DFT results

compound  space group  case  method  remark  result
ordered PbZr0.6Ti0.4O3  Cmm2  n-type carriers  r²SCAN+SOC  -  Seebeck coefficient at 300 K (doping 1e+18 per cm³) -579 μV/K; Seebeck coefficient at 300 K (doping 1e+19 per cm³) -381 μV/K; Seebeck coefficient at 300 K (doping 1e+20 per cm³) -188 μV/K; Seebeck coefficient at 300 K (doping 1e+21 per cm³) -51 μV/K
ullmannite-type BiIrSe  -  n-type carriers  r²SCAN+SOC  The undoped crystal's own electrons and holes change the coefficient by 10 μV/K or more up to 10¹⁸ per cm³ at 600 K and up to 10¹⁹ at 900 K, and the second set's often at heavier doping and lower temperature too. Those values hang on the gap, and on giving electrons and holes the same relaxation time. r2SCAN usually makes a gap too narrow. HSE06 gives these bands a gap of 1.00 eV  Seebeck coefficient at 300 K (doping 1e+18 per cm³) -511 μV/K; Seebeck coefficient at 300 K (doping 1e+19 per cm³) -316 μV/K; Seebeck coefficient at 300 K (doping 1e+20 per cm³) -144 μV/K; Seebeck coefficient at 300 K (doping 1e+21 per cm³) -61 μV/K
ordered GeTe0.8Se0.2  I4/mmm  n-type carriers  HSE06+SOC  -  Seebeck coefficient at 300 K (doping 1e+18 per cm³) -420 μV/K; Seebeck coefficient at 300 K (doping 1e+19 per cm³) -248 μV/K; Seebeck coefficient at 300 K (doping 1e+20 per cm³) -120 μV/K; Seebeck coefficient at 300 K (doping 1e+21 per cm³) -56 μV/K
SbS2  C2/m  n-type carriers  r²SCAN+SOC  The undoped crystal's own electrons and holes change the coefficient by 10 μV/K or more up to 10¹⁸ per cm³ at 900 K, and the second set's often at heavier doping and lower temperature too. Those values hang on the gap, and on giving electrons and holes the same relaxation time. r2SCAN usually makes a gap too narrow. HSE06 gives these bands a gap of 1.34 eV  Seebeck coefficient at 300 K (doping 1e+18 per cm³) -468 μV/K; Seebeck coefficient at 300 K (doping 1e+19 per cm³) -280 μV/K; Seebeck coefficient at 300 K (doping 1e+20 per cm³) -135 μV/K; Seebeck coefficient at 300 K (doping 1e+21 per cm³) -43 μV/K
ordered Hf0.5Ti0.5O2  P-1  n-type carriers  r²SCAN+SOC  The electrons are so heavy that they may hop rather than move in bands, which the calculation assumes  Seebeck coefficient at 300 K (doping 1e+18 per cm³) -778 μV/K; Seebeck coefficient at 300 K (doping 1e+19 per cm³) -579 μV/K; Seebeck coefficient at 300 K (doping 1e+20 per cm³) -382 μV/K; Seebeck coefficient at 300 K (doping 1e+21 per cm³) -192 μV/K
rhodium indium lead sulfide Rh3InPbS2  R-3m  p-type carriers  r²SCAN+SOC  The undoped crystal's own electrons and holes change the coefficient by 10 μV/K or more up to 10²¹ per cm³ at 300 K, up to 10²¹ at 600 K and up to 10²¹ at 900 K, and the second set's often at heavier doping and lower temperature too. Those values, of which some even have their sign reversed, hang on the overlap, and on giving electrons and holes the same relaxation time. r2SCAN can close a real gap. HSE06 gives these bands no gap  Seebeck coefficient at 300 K (doping 1e+18 per cm³) -15 μV/K; Seebeck coefficient at 300 K (doping 1e+19 per cm³) -15 μV/K; Seebeck coefficient at 300 K (doping 1e+20 per cm³) -14 μV/K; Seebeck coefficient at 300 K (doping 1e+21 per cm³) 14 μV/K
strontium magnesium chromium oxide SrMgCr2O8  P-3m1  p-type carriers  r²SCAN+SOC  -  Seebeck coefficient at 300 K (doping 1e+18 per cm³) 639 μV/K; Seebeck coefficient at 300 K (doping 1e+19 per cm³) 441 μV/K; Seebeck coefficient at 300 K (doping 1e+20 per cm³) 243 μV/K; Seebeck coefficient at 300 K (doping 1e+21 per cm³) 69 μV/K
Cs3BAs2  C2/c  p-type carriers  HSE06+SOC  -  Seebeck coefficient at 300 K (doping 1e+18 per cm³) 685 μV/K; Seebeck coefficient at 300 K (doping 1e+19 per cm³) 487 μV/K; Seebeck coefficient at 300 K (doping 1e+20 per cm³) 291 μV/K; Seebeck coefficient at 300 K (doping 1e+21 per cm³) 104 μV/K
magnesium palladium fluoride MgPdF6  P-31c  p-type carriers  r²SCAN+SOC  The holes are so heavy that they may hop rather than move in bands, which the calculation assumes  Seebeck coefficient at 300 K (doping 1e+18 per cm³) 788 μV/K; Seebeck coefficient at 300 K (doping 1e+19 per cm³) 589 μV/K; Seebeck coefficient at 300 K (doping 1e+20 per cm³) 391 μV/K; Seebeck coefficient at 300 K (doping 1e+21 per cm³) 192 μV/K
silver platinum sulfide AgPt2S4  P2/m  p-type carriers  r²SCAN+SOC  The undoped crystal's own electrons and holes change the coefficient by 10 μV/K or more up to 10¹⁸ per cm³ at 600 K and up to 10¹⁹ at 900 K, and the second set's often at heavier doping and lower temperature too. Those values, of which some even have their sign reversed, hang on the gap, and on giving electrons and holes the same relaxation time. r2SCAN usually makes a gap too narrow. HSE06 gives these bands a gap of 1.12 eV  Seebeck coefficient at 300 K (doping 1e+18 per cm³) 492 μV/K; Seebeck coefficient at 300 K (doping 1e+19 per cm³) 296 μV/K; Seebeck coefficient at 300 K (doping 1e+20 per cm³) 120 μV/K; Seebeck coefficient at 300 K (doping 1e+21 per cm³) 32 μV/K
yttrium scandate  P63/mmc  n-type carriers  r²SCAN+SOC  -  Seebeck coefficient at 300 K (doping 1e+18 per cm³) -632 μV/K; Seebeck coefficient at 300 K (doping 1e+19 per cm³) -434 μV/K; Seebeck coefficient at 300 K (doping 1e+20 per cm³) -237 μV/K; Seebeck coefficient at 300 K (doping 1e+21 per cm³) -60 μV/K
half-Heusler ScPtSb  -  p-type carriers  HSE06+SOC  -  Seebeck coefficient at 300 K (doping 1e+18 per cm³) 407 μV/K; Seebeck coefficient at 300 K (doping 1e+19 per cm³) 217 μV/K; Seebeck coefficient at 300 K (doping 1e+20 per cm³) 75 μV/K
zinc beryllium sulfide ZnBeS2  I-42d  n-type carriers  HSE06+SOC  -  Seebeck coefficient at 300 K (doping 1e+18 per cm³) -380 μV/K; Seebeck coefficient at 300 K (doping 1e+19 per cm³) -191 μV/K; Seebeck coefficient at 300 K (doping 1e+20 per cm³) -66 μV/K; Seebeck coefficient at 300 K (doping 1e+21 per cm³) -31 μV/K
In2SeS2  I41md  p-type carriers  HSE06+SOC  -  Seebeck coefficient at 300 K (doping 1e+18 per cm³) 566 μV/K; Seebeck coefficient at 300 K (doping 1e+19 per cm³) 372 μV/K; Seebeck coefficient at 300 K (doping 1e+20 per cm³) 209 μV/K; Seebeck coefficient at 300 K (doping 1e+21 per cm³) 109 μV/K
bismuth ruthenium selenide BiRuSe  P21/c  n-type carriers  r²SCAN+SOC  The undoped crystal's own electrons and holes change the coefficient by 10 μV/K or more up to 10¹⁹ per cm³ at 600 K and up to 10²⁰ at 900 K, and the second set's often at heavier doping and lower temperature too. Those values hang on the gap, and on giving electrons and holes the same relaxation time. r2SCAN usually makes a gap too narrow. HSE06 gives these bands a gap of 0.80 eV  Seebeck coefficient at 300 K (doping 1e+18 per cm³) -523 μV/K; Seebeck coefficient at 300 K (doping 1e+19 per cm³) -327 μV/K; Seebeck coefficient at 300 K (doping 1e+20 per cm³) -149 μV/K; Seebeck coefficient at 300 K (doping 1e+21 per cm³) -44 μV/K
Cu2ZnGeSe2S2  Pmn21  holes  HSE06+SOC  -  Seebeck coefficient at 300 K (doping 1e+18 per cm³) 452 μV/K; Seebeck coefficient at 300 K (doping 1e+19 per cm³) 260 μV/K; Seebeck coefficient at 300 K (doping 1e+20 per cm³) 105 μV/K; Seebeck coefficient at 300 K (doping 1e+21 per cm³) 51 μV/K
ordered Mg0.75Cd0.25S  P-43m  p-type carriers  r²SCAN+SOC  -  Seebeck coefficient at 300 K (doping 1e+18 per cm³) 679 μV/K; Seebeck coefficient at 300 K (doping 1e+19 per cm³) 482 μV/K; Seebeck coefficient at 300 K (doping 1e+20 per cm³) 289 μV/K; Seebeck coefficient at 300 K (doping 1e+21 per cm³) 124 μV/K
calcium zinc oxide Ca2ZnO3  Immm  p-type carriers  HSE06+SOC  -  Seebeck coefficient at 300 K (doping 1e+18 per cm³) 774 μV/K; Seebeck coefficient at 300 K (doping 1e+19 per cm³) 576 μV/K; Seebeck coefficient at 300 K (doping 1e+20 per cm³) 378 μV/K; Seebeck coefficient at 300 K (doping 1e+21 per cm³) 187 μV/K
calcium titanium nitride Ca4TiN4  P-1  n-type carriers  r²SCAN+SOC  -  Seebeck coefficient at 300 K (doping 1e+18 per cm³) -423 μV/K; Seebeck coefficient at 300 K (doping 1e+19 per cm³) -231 μV/K; Seebeck coefficient at 300 K (doping 1e+20 per cm³) -81 μV/K; Seebeck coefficient at 300 K (doping 1e+21 per cm³) -35 μV/K
barium strontium tantalum oxide Ba3SrTa2O9  P63/m  n-type carriers  HSE06+SOC  -  Seebeck coefficient at 300 K (doping 1e+18 per cm³) -520 μV/K; Seebeck coefficient at 300 K (doping 1e+19 per cm³) -324 μV/K; Seebeck coefficient at 300 K (doping 1e+20 per cm³) -147 μV/K; Seebeck coefficient at 300 K (doping 1e+21 per cm³) -89 μV/K
barium magnesium phosphide BaMg2P2  P-3m1  n-type carriers  HSE06+SOC  -  Seebeck coefficient at 300 K (doping 1e+18 per cm³) -519 μV/K; Seebeck coefficient at 300 K (doping 1e+19 per cm³) -323 μV/K; Seebeck coefficient at 300 K (doping 1e+20 per cm³) -143 μV/K; Seebeck coefficient at 300 K (doping 1e+21 per cm³) -40 μV/K
Mg3Hf2TiN6  C2/m  holes  HSE06+SOC  -  Seebeck coefficient at 300 K (doping 1e+18 per cm³) 463 μV/K; Seebeck coefficient at 300 K (doping 1e+19 per cm³) 275 μV/K; Seebeck coefficient at 300 K (doping 1e+20 per cm³) 141 μV/K; Seebeck coefficient at 300 K (doping 1e+21 per cm³) 73 μV/K
Ag2ZnSnS4  I-42m  electrons  r²SCAN+SOC  The undoped crystal's own electrons and holes change the coefficient by 10 μV/K or more up to 10¹⁸ per cm³ at 900 K, and the second set's often at heavier doping and lower temperature too. Those values hang on the gap, and on giving electrons and holes the same relaxation time. r2SCAN usually makes a gap too narrow. HSE06 gives these bands a gap of 1.34 eV  Seebeck coefficient at 300 K (doping 1e+18 per cm³) -257 μV/K; Seebeck coefficient at 300 K (doping 1e+19 per cm³) -98 μV/K; Seebeck coefficient at 300 K (doping 1e+20 per cm³) -29 μV/K
lanthanum palladium scandium selenide LaPdScSe3  P21/m  n-type carriers  HSE06+SOC  -  Seebeck coefficient at 300 K (doping 1e+18 per cm³) -390 μV/K; Seebeck coefficient at 300 K (doping 1e+19 per cm³) -233 μV/K; Seebeck coefficient at 300 K (doping 1e+20 per cm³) -76 μV/K
RhSbO4  I41md  n-type carriers  HSE06+SOC  -  Seebeck coefficient at 300 K (doping 1e+18 per cm³) -387 μV/K; Seebeck coefficient at 300 K (doping 1e+19 per cm³) -198 μV/K; Seebeck coefficient at 300 K (doping 1e+20 per cm³) -60 μV/K
elpasolite cesium lithium yttrium chloride  -  n-type carriers  r²SCAN+SOC  -  Seebeck coefficient at 300 K (doping 1e+18 per cm³) -647 μV/K; Seebeck coefficient at 300 K (doping 1e+19 per cm³) -449 μV/K; Seebeck coefficient at 300 K (doping 1e+20 per cm³) -259 μV/K; Seebeck coefficient at 300 K (doping 1e+21 per cm³) -108 μV/K
LiInSiO4  Pnma  p-type carriers  r²SCAN+SOC  -  Seebeck coefficient at 300 K (doping 1e+18 per cm³) 741 μV/K; Seebeck coefficient at 300 K (doping 1e+19 per cm³) 543 μV/K; Seebeck coefficient at 300 K (doping 1e+20 per cm³) 346 μV/K; Seebeck coefficient at 300 K (doping 1e+21 per cm³) 158 μV/K
SrMoO4  Cmcm  holes  r²SCAN+SOC  -  Seebeck coefficient at 300 K (doping 1e+18 per cm³) 719 μV/K; Seebeck coefficient at 300 K (doping 1e+19 per cm³) 521 μV/K; Seebeck coefficient at 300 K (doping 1e+20 per cm³) 325 μV/K; Seebeck coefficient at 300 K (doping 1e+21 per cm³) 152 μV/K
C10H8CdCl2N2  Pban  n-type carriers  HSE06+SOC  The electrons are so heavy that they may hop rather than move in bands, which the calculation assumes  Seebeck coefficient at 300 K (doping 1e+18 per cm³) -689 μV/K; Seebeck coefficient at 300 K (doping 1e+19 per cm³) -491 μV/K; Seebeck coefficient at 300 K (doping 1e+20 per cm³) -293 μV/K; Seebeck coefficient at 300 K (doping 1e+21 per cm³) -95 μV/K
aluminum arsenite  R-3  n-type carriers  r²SCAN+SOC  -  Seebeck coefficient at 300 K (doping 1e+18 per cm³) -690 μV/K; Seebeck coefficient at 300 K (doping 1e+19 per cm³) -492 μV/K; Seebeck coefficient at 300 K (doping 1e+20 per cm³) -294 μV/K; Seebeck coefficient at 300 K (doping 1e+21 per cm³) -107 μV/K
BiS2  P21  holes  HSE06+SOC  -  Seebeck coefficient at 300 K (doping 1e+18 per cm³) 569 μV/K; Seebeck coefficient at 300 K (doping 1e+19 per cm³) 375 μV/K; Seebeck coefficient at 300 K (doping 1e+20 per cm³) 203 μV/K; Seebeck coefficient at 300 K (doping 1e+21 per cm³) 68 μV/K
ordered In2Se0.5S2.5  Pmmn  n-type carriers  r²SCAN+SOC  The undoped crystal's own electrons and holes change the coefficient by 10 μV/K or more up to 10¹⁸ per cm³ at 900 K, and the second set's often at heavier doping and lower temperature too. Those values hang on the gap, and on giving electrons and holes the same relaxation time. r2SCAN usually makes a gap too narrow. HSE06 gives these bands a gap of 1.27 eV  Seebeck coefficient at 300 K (doping 1e+18 per cm³) -248 μV/K; Seebeck coefficient at 300 K (doping 1e+19 per cm³) -92 μV/K; Seebeck coefficient at 300 K (doping 1e+20 per cm³) -26 μV/K